First-principles data

crystal, case, functional, remark, result
α-cristobalite SiO₂(101) surface with 4.9 single silanol groups per nm², "band of the antisymmetric C-H stretch of CH3 bonded to Si (6 modes per cell) at the reacting site before the step O-SiMe3* + Al2Me6 → O-Al2Me5* + SiMe4 (earlier: SiMe3(NMe2) binds at O-H and loses NMe2 as HNMe2), cell area 1.6 nm²", rev-vdW-DF2, not checked against measurements, per-cell infrared absorption intensity for light polarized normal to the surface 14 km/mol
AlN(101̄0) with all Al on-top sites singly occupied by OH and all N on-top sites by H, "band of the bend of NH bonded to three Al (the lower in wavenumber of 2 such; 3 modes per cell) at the reacting site before the step O-H* + MoO2Cl2 → O-MoO2Cl* + HCl, cell area 0.9 nm²", rev-vdW-DF2, not checked against measurements, per-cell infrared absorption intensity for light polarized normal to the surface 3.4 km/mol
Ru(0001) (clean), "band of the antisymmetric deformation of CH3 bonded to O (2 modes per cell) at the reacting site before the step OMe* → O* + CH3* (earlier: OMe is adsorbed alone), cell area 1.0 nm²", rev-vdW-DF2, not checked against measurements, per-cell infrared absorption intensity for light polarized normal to the surface 0.0 km/mol
bare Mo(110), "band of the C-H stretch of CH bonded to two C and Co (the higher in wavenumber of 2 such; 3 modes per cell) at the reacting site after the step CoCp(CO)2 → Co(C5H5)(CO)* + CO*, 1.1 nm² cell", rev-vdW-DF2, not checked against measurements; the product may have lower forms, per-cell infrared absorption intensity for light polarized normal to the surface 0.8 km/mol
OH-terminated amorphous InGaZnO₄ (6.9 OH nm⁻²), "band of the rock of CH2 bonded to C and N (mixed with the rock of CH3 bonded to C; the higher in wavenumber of 2 such; one mode per cell) at the reacting site before the step O-SiH2(NEt2)* + H2O → O-SiH2(OH)* + HNEt2 (earlier: SiH2(NEt2)2 binds at O-H and loses NEt2 as HNEt2), cell area 1.2 nm²", r²SCAN+rVV10, "not checked against measurements; one small patch, and a learned potential made the glass", per-cell infrared absorption intensity for light polarized normal to the surface 2.7 km/mol
"Ge(100)-(2×1):H,SH (one of each per dimer, SH at the same end of every dimer in a row)", "band of the skeletal bend at Mo bonded to Cl, two O and S (one mode per cell) at the reacting site after the step S-H* + MoO2Cl2 → S-MoO2Cl* + HCl, cell area 1.3 nm²", r²SCAN+rVV10, not checked against measurements; the product may have lower forms, per-cell infrared absorption intensity for light polarized normal to the surface 0.6 km/mol
4H-SiC(0001) surface with each topmost Si atom terminated by one OH group, "band of the O-H stretch of hydrogen-bonded OH bonded to Si (the 2nd highest in wavenumber of 3 such; one mode per cell) at the reacting site after the step O-H* + HfCl4 → O-HfCl3* + HCl, cell area 1.0 nm²", rev-vdW-DF2, not checked against measurements; an idealized termination; the product may have lower forms, per-cell infrared absorption intensity for light polarized normal to the surface 230 km/mol
β-Si₃N₄(0001) with 6.0 NH₂/nm² and 6.0 NH/nm², "band of the twist of CH2 bonded to C and N (the higher in wavenumber of 2 such; one mode per cell) at the reacting site before the step N-Hf(NH2)(NEtMe)2* + NH3 → N-Hf(NH2)2(NEtMe)* + HNEtMe (earlier: Hf(NEtMe)4 binds at N-H and loses NEtMe as HNEtMe, then NH3 replaces the grafted group's NEtMe with NH2, releasing HNEtMe), cell area 1.5 nm²", GGA-PBEsol, "not checked against measurements; rough, from few k-points", sum of the two in-plane components of the infrared intensity per cell 1.6 km/mol
hydroxylated (1̄11) face of monoclinic-phase HfO₂ with singly coordinated OH at 2.3 nm⁻² and bridging OH at 2.3 nm⁻², "band of the antisymmetric Mo-F stretch of F bonded to Mo (one mode per cell) at the reacting site after the step O-H* + MoF6 → O-MoF5* + HF, cell area 1.3 nm²", GGA-PBEsol, "not checked against measurements; other bonds also changed, which the equation doesn't show; the product may have lower forms; rough, from few k-points", sum of the two in-plane components of the infrared intensity per cell 320 km/mol
H–Si(100)(2×1) with one Si–H bond per dimer atom, "band of the rock of CH3 bonded to N (mixed with the rock of CH3 bonded to C; the higher in wavenumber of 2 such; one mode per cell) at the reacting site after the step Si-H* + Hf(NEtMe)4 → Si-NEtMe* + HfH(NEtMe)3, cell area 1.2 nm²", rev-vdW-DF2, not checked against measurements; the product may have lower forms, per-cell infrared absorption intensity for light polarized normal to the surface 3.9 km/mol
"Si₀.₅Ge₀.₅(100), with OH on each dimer's Si and H on its Ge, on alternate sides of the row", "band of the bend of GeH bonded to three Si (2 modes per cell) at the reacting site after the step O-H* + MoO2Cl2 → O-MoO2Cl* + HCl, cell area 1.2 nm²", GGA-PBEsol, "not checked against measurements; one random arrangement of the alloy; the product may have lower forms; rough, from few k-points", sum of the two in-plane components of the infrared intensity per cell 590 km/mol
bare Co(0001), "band of the bend of NH bonded to C and two Co (mixed with the bend of CH bonded to two C; C-C stretch of CH bonded to two C; the 2nd highest in wavenumber of 3 such; one mode per cell) at the reacting site after the step aniline → NHPh* + H* (aniline dissociates at a bond to H), 0.8 nm² cell", r²SCAN+rVV10, not checked against measurements; the product may have lower forms, per-cell infrared absorption intensity for light polarized normal to the surface 7.0 km/mol